Calculated properties

Q: What does LAK on r2SCAN geometries give for ZnO:La (P6₃mc) with [La] = 5.9×10²⁰ cm⁻³ (1.39% of Zn sites) (periodic array of neutral dopants, at the undoped r2SCAN lattice, no spin-orbit coupling) (remark: the same calculation in HSE06 missed its lab check)?
A: The computed E$_g$(charged) − E$_g$(neutral) for the undoped host with as many extra electrons in jellium is -0.004 eV, the optical band gap widening (undoped host, same electron concentration, jellium background) is 0.920 eV, the Drude effective mass of the pure host with as many conduction electrons on a homogeneous positive background is 0.398 m_0 and the unscreened plasma frequency of the undoped host with the same number of electrons in a jellium background is 1.43 eV.